Computed values

| formula | symmetry | theory | remark | top optical phonon [cm-1] |
|---|---|---|---|---|
| Tl₃MoH₅TeO₉ | P1, no. 1 | r2SCAN+rVV10 | without LO-TO splitting | 3465 |
| Ruddlesden–Popper NaNdTiO₄ | P4/nmm, no. 129 | r²SCAN | without LO-TO splitting | 905 |